Calculated properties

Compound	Case	Functional	Remark	log10(net TOF / s⁻¹) at 150 °C, without competing reactions	log10(net TOF / s⁻¹) at 250 °C, without competing reactions	log10(net TOF / s⁻¹) at 350 °C, without competing reactions	log10(net TOF / s⁻¹) at 450 °C, without competing reactions
hydroxylated m-HfO2(-111) (2.3 terminal OH/nm², 2.3 bridging OH/nm²)	reaction Ru(tmm)(CO)3 → Ru(tmm)(CO)2* + CO (Ru(tmm)(CO)3 = tricarbonyl(trimethylenemethane)ruthenium), 10 Pa gas pressure, 1.31 nm² cell	transition-state theory on HSE06-D3(BJ)//r2SCAN+rVV10	r2SCAN+rVV10 missed its lab check on sticking probabilities	-8.9	-7.4	-6.3	-5.5